Crystal	Space group	Case	Functional	Remark	Result
FeMoSi₂	-	(001) surface slab, thickness ≈ 9 Å, indices referred to the ordered cell, Cr substituted for the outermost Mo	PBE	-	mean density of states in a window of roughly ±0.2 eV centred on EF 0.724 states/eV per atom; spin polarization near EF -18.76 %; maximum local spin moment 2.876 μ_B
(001)-oriented Cu₂As surface	P4/nmm, #129	t_film = 17.8 Å	LDA (VWN)	-	mean density of states in a window of roughly ±0.2 eV centred on EF 0.415 states/eV per atom
(111)-oriented TaRu₃ surface	Pm3̄m, #221	t_film = 4.5 Å	r²SCAN	-	mean density of states in a window of roughly ±0.2 eV centred on EF 1.121 states/eV per atom
(010)-oriented PbSi₂Ge₃ surface	Imm2, #44	t_film = 6.1 Å	PBE	-	mean density of states in a window of roughly ±0.2 eV centred on EF 0.294 states/eV per atom
(112̄0)-oriented NiFe surface	P6̄m2, #187	t_film = 6.2 Å	optB88-vdW	doubtful	mean density of states in a window of roughly ±0.2 eV centred on EF 1.052 states/eV per atom; spin polarization near EF -68.35 %
(100)-oriented orthorhombic nickel monosilicide surface	Pnma, #62	t_film = 7.7 Å	PBE	doubtful	mean density of states in a window of roughly ±0.2 eV centred on EF 0.559 states/eV per atom
1T-NiTe2	P-3m1	(11-20) surface, 9.6 Å film	PBEsol	-	mean density of states in a window of roughly ±0.2 eV centred on EF 0.575 states/eV per atom
(010)-oriented Ti₃NbCN₃ surface	Cm, #8	t_film = 6.0 Å	WC	-	mean density of states in a window of roughly ±0.2 eV centred on EF 0.441 states/eV per atom
(111)-oriented PtCu₃ surface	Pm3̄m, #221	t_film = 10.8 Å	PBEsol	-	mean density of states in a window of roughly ±0.2 eV centred on EF 0.401 states/eV per atom
(100)-oriented ScPdZn surface	Cmcm, #63	t_film = 4.3 Å	r²SCAN	-	mean density of states in a window of roughly ±0.2 eV centred on EF 0.739 states/eV per atom
(001)-oriented ZrTa₂C₃ surface	Immm, #71	t_film = 4.8 Å	r²SCAN	-	mean density of states in a window of roughly ±0.2 eV centred on EF 0.598 states/eV per atom
rutile vanadium(IV) oxide	-	-	PBE	-	mean density of states in a window of roughly ±0.2 eV centred on EF 0.784 states/eV per atom